First-principles data

When one Br atom on free-standing graphene with a divacancy rebuilt as three pentagons and three heptagons is calculated with transition-state theory on rev-vdW-DF2 on r2SCAN+rVV10 geometries (remark: not checked against measurements; bonds of the sheet break open; the atom probably desorbs more easily than it passes; rough, by a factor of ten or more; no tunnelling), the log10 of the rate constant in s⁻¹ for crossing the barrier through the sheet from the landing site at 25 °C is -133.0 and the log10 of the rate constant in s⁻¹ for crossing the barrier through the sheet from the landing site at 400 °C is -52.6.

When the reaction NiCp(NO)* → Ni(cyclo[CCHCHCHCH])(NO)* + H* on Ni/Si-terminated NiSi(111) precovered with 1.9 (Cp) per nm² (1.54 nm² cell) is calculated with RPBE//rev-vdW-DF2 (remark: the clean surface's cell may differ in width), the ΔEa,app (covered − clean), with gas-phase reference states is 0.04 eV.

When AlAs (F-43m) with Se on 3.12% of the As sites (6.8×10²⁰ cm⁻³) (periodic array of neutral dopants, at the undoped r2SCAN lattice, no spin-orbit coupling) is calculated with HSE06 on r2SCAN geometries (remark: this method missed its lab check), the calculated bandgap shift upon doping, measured between the host-like band edges is -0.005 eV.

We ran PBEsol on HSE06 geometries on Si on Al's site next to Zr on Al's site in alpha-Al2O3 (R-3c) (charge +1, spin 1/2, about C1 symmetry, nucleus: Al with 6 O at 1.84 to 1.98 Å, 3.66 Å from the atom with the most spin) (remark: this charge is never the stable one; the isotropic part lacks core polarization) and found that its isotropic hyperfine parameter a for ²⁷Al is 12.5 MHz and its ²⁷Al anisotropic hyperfine constant b (A∥ = a + 2b) is 0.77 MHz.

When an O atom (bonded to 2 In and 2 Zn; 2.29 Å from the defect) at interstitial H (charge +1; as a hydroxyl; nearest metals Zn at 2.4 Å, Zn at 2.4 Å, Zn at 2.5 Å, Zn at 2.6 Å and In at 2.8 Å) in amorphous indium-zinc oxide (1:2 In:Zn) is calculated with LAK on r2SCAN geometries (remark: such values missed their lab check; a learned potential made the glass), the C_Q(¹⁷O) is 1.57 MHz.

When a 5-layer stack of InSe in AbbA CaaC AbbA BccB CaaC stacking (site order: bottom to top, uppercase = anion) is calculated with DFT (LDA) (remark: not checked against measurements), the V_2 − V_1 (mean electrostatic potential at each layer's atoms, layers numbered from the bottom) is 39.3 mV, the V_3 − V_2 (mean electrostatic potential at each layer's atoms, layers numbered from the bottom) is -11.5 mV, the V_4 − V_3 (mean electrostatic potential at each layer's atoms, layers numbered from the bottom) is -13.8 mV and the V_5 − V_4 (mean electrostatic potential at each layer's atoms, layers numbered from the bottom) is -33.8 mV.

When vacancy-assisted Au migration in MoC (P-6m2) (Mo-site substitutional–vacancy pair, vacancy also on the Mo site) is calculated with RPBE on r2SCAN geometries (remark: not checked against measurements; activation energies built on it missed their lab check), the in-plane migration barrier, (001) plane is 3.57 eV, the upper bound on the barrier to 3D long-range migration, Em is 3.85 eV and the E_saddle,max (solute hops) − E_min (solute–vacancy pair) is 2.86 eV.

When an O atom (neighbours Ga at 1.93 Å (which has 5 O), Ga at 1.96 Å (4 O), In at 2.10 Å (6 O), In at 2.28 Å (6 O); 3.58 Å from the defect) at an O vacancy (charge +2; the missing O was bonded to 3 Ga; nearest metals Ga at 1.6 Å, Ga at 2.4 Å, Ga at 3.1 Å, In at 3.3 Å and Ga at 3.6 Å) in amorphous indium-gallium oxide (1:5 In:Ga) (broadened by 1 eV, energy scale aligned to the experimental peak of ZnO) is calculated with r2SCAN with half a core hole (remark: such values missed their lab check; a learned potential made the glass; includes a lasting rearrangement of the glass), the photon energy at which the O K-edge absorption cross section first reaches 0.25 Mb is 532.50 eV, the O K-edge XAS intensity-weighted average energy (IWAE, 528–548 eV) is 538.96 eV, the O K-edge XAS peak position (1st of 4 peaks) is 534.6 eV, the energy of the 2nd of 4 peaks in the O K-edge XANES is 536.6 eV, the O K-edge XANES peak position (peak 3 of 4) is 540.4 eV and the E_peak (O K-edge XAS, peak 4 of 4) is 546.2 eV.

We ran harmonic transition-state theory on optB88-vdW//rev-vdW-DF2 on *CHNCH → *CHNC + *H over Pt(111) (remark: the same calculation in rev-vdW-DF2 missed its lab check on barriers) and found that its log₁₀ of the forward rate constant kf (s⁻¹) at 200 °C is 4.0, its log₁₀ of the forward rate constant kf (s⁻¹) at 300 °C is 5.6, its log₁₀ of the forward rate constant kf (s⁻¹) at 400 °C is 6.8 and its log10 of the reverse reaction rate per site in s⁻¹ at unit coverages and 300 °C is 6.9.

We ran ωB97M-V//r2SCAN+rVV10 on the reaction O-H* + TaCl5 → O-TaCl4* + HCl (first ligand exchange) on amorphous HfO2 surface with an OH density of 6.7 nm⁻² (1.19 nm² supercell) (remark: not checked against measurements; one patch of a glass that a learned potential made; other bonds change too) and found that its adsorption energy before reaction (negative if bound) is -2.44 eV.

When Hf(NEtMe)4 adsorbed on hydroxylated bixbyite In2O3(111), with 3.4 bridging OH per nm² (adsorbed as the whole molecule, 0.56 per square nanometre) is calculated with r2SCAN+rVV10 (remark: at best metastable, as a reacted form is lower in r2SCAN+rVV10; a bond of the surface opens), the E_def(surface) is 0.89 eV, the molecular deformation energy on adsorption is 1.59 eV, the adsorbate-surface interaction energy relative to the deformed fragments is -4.37 eV and the non-local van der Waals contribution to the adsorption energy is -1.02 eV.

We ran DFT-r2SCAN on Cd on Ga's site next to Mn on Ga's site in wurtzite GaN (P63mc) (in its lowest form at each charge) (remark: not checked against measurements) and found that its relaxation volume at charge -1, Fermi level at the top of the valence band is 9.5 Å3, its V_rel (q = -1, EF = CBM) is 3.8 Å3, its strain derivative of the defect formation energy, dE_f/dε, for biaxial tension in the (001) plane, q = -1, EF at the VBM is -176 meV/%, its dE_f/dε for uniaxial stress ∥ [100] (ε > 0 in tension, q = -1, EF = E_VBM, min. over orientations) is -77 meV/% and its max. dE_f/dε over orientations (uniaxial stress ∥ [100], tensile ε > 0, q = -1, EF = E_VBM) is -51 meV/%.

When atomic F adsorbed on Rh(100) is calculated with r2SCAN+rVV10//rev-vdW-DF2 (remark: the same calculation in rev-vdW-DF2 missed its lab check on binding energies), the Gibbs adsorption energy within the harmonic approximation at 200 °C and 10 Pa is -2.99 eV, the Gibbs adsorption energy within the harmonic approximation at 300 °C and 10 Pa is -2.79 eV and the Gibbs adsorption energy within the harmonic approximation at 400 °C and 10 Pa is -2.58 eV.

When the Ge_Mg defect in MgO (spin magnetic moments of 1 and 0 μB in charge states +1 and 0, respectively) is calculated with HISS (remark: one charge is never the lowest (negative U); such barriers missed their lab check, and real ones can be far lower), the classical barrier to electron trapping by the defect in charge state +1, from configuration-coordinate curves is 0.41 eV, the activation barrier for capture of an electron at charge +1, Marcus model is 0.44 eV, the height of the crossing point above the initial-state minimum in the configuration coordinate diagram, hole capture at q = 0 is 1.51 eV and the nonradiative hole capture barrier in the Marcus approximation, charge state 0 before capture is 0.96 eV.

When the Mg_Si–Si_C center in 4H-SiC (P63mc) (h site of Si, k site of C, net magnetization 1 μB in the +1 charge state and 0 μB in the 0 charge state, 0 charge state in a metastable structure) is calculated with DFT-HSE06 (remark: it has rearranged away from the named sites; one charge is never the lowest (negative U)), the generalised configuration coordinate offset ΔQ between the +1 and 0 charge states is 3.15 amu^½ Å and the maximum displacement of any atom between the q = +1 and q = 0 geometries is 0.43 Å.

When the B_Zr defect in monoclinic ZrO2 (P21/c) (-1 charge state, B relaxes to an interstitial-like position next to the vacated site) is calculated with r2SCAN + T-matrix (remark: not checked against measurements; the defect's scattering is probably a little low; a charged defect's resonance can depend on the cell's size; the host's anharmonic force constants fit less well than usual), the lowest-lying phonon scattering resonance frequency, phase-shift derived, sharp or broad is 5.9 THz.

We ran DFT-r2SCAN on substitutional B on the W site in amorphous W2C (site-averaged) (remark: not checked against measurements; a learned potential made the glass) and found that its ΔE_sub, reference: bulk B, bulk W is 0.92 eV.

When the reaction Zr(CH3O)(MeCp)2(CH3)(g) + Si2H6(g) → ZrSi2(s) + MeCpH(g) + cyclo[C(CH2)CHCHCHCH](g) + 1/2 C2H4(g) + HCHO(g) + 4 H2(g) (MeCpH: 1-methylcyclopentadiene) is calculated with optB88-vdW//rev-vdW-DF2 (remark: this method missed its lab check, putting depositions too far uphill), the ZPE-uncorrected reaction energy (electronic energies only) is 4.46 eV, the Gibbs free energy of reaction at 200 °C and 1 bar partial pressure of each gas is 0.62 eV, the Gibbs free energy of reaction at 300 °C and 1 bar partial pressure of each gas is -0.07 eV and the Gibbs free energy of reaction at 400 °C and 1 bar partial pressure of each gas is -0.76 eV.

When nitrogen vacancy near the Si2N2O/Si(001) interface (4.3 Å into the a-Si2N2O layer from interface 1, bonded to 3 Si, EF at EV(Si), reference: N2 molecules) is calculated with DFT-r2SCAN (remark: one site in one model; not checked against measurements), the defect formation energy in charge state +1 is 3.56 eV, the defect formation energy in charge state 0 is 3.55 eV and the defect formation energy in charge state -1 is 4.37 eV.

When C on P's site next to O on P's site in zinc-blende InP (F-43m) (charge 0, atom: C with 4 In at 2.18 to 2.26 Å, part of the defect) is calculated with DFT-r2SCAN, the QTAIM atomic charge of C in the ground state is -1.15 e.

We ran r2SCAN+rVV10//rev-vdW-DF2 on Ru(acac)2(CO)2 adsorbed on Ru(10-11) (acac: acetylacetonate) (remark: the same calculation in rev-vdW-DF2 missed its lab check) and found that its adsorption energy ΔE_ads (exothermic negative) is -5.49 eV and its ΔE_form (ref. Ru(s), CH4(g), H2O(g), H2(g)) is 10.71 eV.

When the attack of HF2⁻, accompanied by NH4⁺, that cleaves the Si–O bond of Si(OH)2F-OSi(OH)3 (a molecular model of SiO2) in water (3 more waters included explicitly, 1 mol dm⁻³ etchant with its components already associated, proceeds associatively) is calculated with ωB97M-V/SMD//B3LYP-D4 (remark: this method missed its lab check), the ΔG of the reactant complex vs. separated reactants (25 °C) is 6.0 kJ mol⁻¹.

When a 4-atom Au cluster on bare rutile TiO2(110) (lowest form found, unreacted with the surface) is calculated with r2SCAN+rVV10 (remark: this method missed its lab check; depends on the slab's thickness), the Eb/n relative to isolated adatoms (positive = attractive) is 1.47 eV, the detachment energy of one atom to an isolated adatom is 2.09 eV, the formation energy per metal atom (reference: bulk metal) is 1.31 eV, the binding energy per atom relative to free atoms (positive = bound) is 2.51 eV and the energy cost of dividing into two surface-bound clusters with 2 and 2 atoms is 0.74 eV.

When W–N bond scission by HCl(aq) in the WO2(OH)-NHWO2OH cluster model of an oxidized W nitride surface (3 extra explicit H2O, [preassociated etchant] = 1 M, via initial coordination of the entering group to the metal) is calculated with ωB97M-V/SMD//B3LYP-D4 (remark: this method missed its lab check; includes the metal's uptake of water; the metal may hold too few waters; forms with a further bridge, which can be much lower, were left out), the electronic energy change on forming the reactant complex from the isolated reactants is -127.8 kJ mol⁻¹, the electronic energy of the first transition state (W-Cl bond formation) relative to the separated reactants is -110.1 kJ mol⁻¹, the Eel(intermediate) − Eel(separated reactants) with the bond intact and a new non-H2O ligand on the metal is -139.1 kJ mol⁻¹, the Eel(TS2, W–N cleavage) − Eel(separated reactants) is -107.9 kJ mol⁻¹ and the electronic energy ΔE of the product complex referenced to the free reactants is -182.2 kJ mol⁻¹.

When aqueous [SnCl2(H2O)] (trigonal pyramidal, singlet) is calculated with B3LYP-D4/C-PCM with no outer waters, the maximum harmonic vibrational wavenumber is 3794 cm⁻¹.

When a single Ag adatom on the bare wurtzite ZnO(10-10) surface is calculated with transition-state theory on rev-vdW-DF2 with r2SCAN+rVV10's prefactor (remark: the same calculation in r2SCAN+rVV10 missed its lab check on barriers), the hop frequency per pathway in the second easiest direction at 25 °C is 5.7e+06 s⁻¹, the hop frequency per pathway in the second easiest direction at 100 °C is 6.9e+07 s⁻¹, the hop frequency per pathway in the second easiest direction at 250 °C is 1.2e+09 s⁻¹ and the hop frequency per pathway in the second easiest direction at 400 °C is 5.9e+09 s⁻¹.

When the 13 O atoms (those within 4 Å of the defect) at an O vacancy (charge +2; the missing O was bonded to 2 Ga; nearest metals Ga at 2.2 Å, Ga at 2.7 Å, Ga at 2.9 Å, In at 3.4 Å and In at 3.5 Å) in amorphous In-Ga oxide (In:Ga = 1:2) is calculated with DFT-r2SCAN (remark: not checked against measurements; a learned potential made the glass; without the cell's charged background, about 0.2 eV higher per unit of positive charge), the average initial-state O 1s core-level binding energy shift relative to the same atoms in the defect-free structure is 0.23 eV.

When polar orthorhombic (Pca21) Hf0.5Zr0.5O2 with Ba on 6.25% of the cation sites and Ta on 12.5% of the cation sites (stress-free cell, one SQS of composition Hf13Zr13Ta4Ba2O64, uniform +P to -P reversal, polar ↔ spacer layers) is calculated with DFT-PBEsol (remark: the same calculation in r2SCAN+rVV10 missed its lab check; another path to the same state is lower; real films switch at far lower fields), the forward-switching intrinsic Ec, from the steepest gradient of the energy–polarization path is 11.1 MV/cm and the intrinsic coercive field from the maximum slope of the switching path, backward is 9.3 MV/cm.

When SiHCl3 adsorbed on Ni-terminated δ-Ni2Si(100) (axes b < a < c) precovered with 22.9 Ni per nm² (1.05 nm² cell) is calculated with rev-vdW-DF2 (remark: this method missed its lab check on clean surfaces; an adsorbed state may be short-lived; it may split as it lands; it binds differently on the clean surface), the ΔΔE_ads vs. clean surface (positive = weaker binding) is 0.59 eV.

We ran r2SCAN+rVV10 on a neutral Be atom on Al's site in clean AlN(11-20) (1.07 nm² cell) (remark: includes a rearrangement of the surface; its k-points omit Γ, so the gap may be too wide) and found that its slab HOMO vs. E_vac with beryllium in the top atomic layer is -5.70 eV, its LUS of the slab with Be in the top atomic layer vs. E_vac is -5.12 eV, its E_HOMO of the slab with Be in the second atomic layer, referenced to the vacuum level is -5.85 eV and its LUS of the slab with Be in the second atomic layer vs. E_vac is -5.12 eV.

We ran optB88-vdW//rev-vdW-DF2 on the reaction Hf(cyclo[CCHCHCHCH])CpCl2* → HfCpCl2* + cyclo[CCHCHCHCH]* on Hf/N-terminated HfN(100) (remark: this method puts whole depositions too far uphill) and found that its ΔE of reaction with adsorbates at infinite separation is 0.55 eV.

We ran B3LYP-D4/C-PCM on the second transition state of water attack on the GaAs model cluster Ga(OH)2(H2O)-AsH2 in aqueous solution (Ga–As cleavage pathway) (1 further explicit water, in pure water, hydrolysis; at this point: Ga-O forms and Ga-As breaks) and found that its forming Ga–O bond distance is 2.751 Å and its angle θ between the incipient bond and the bond to the leaving group (LG) is 176 °.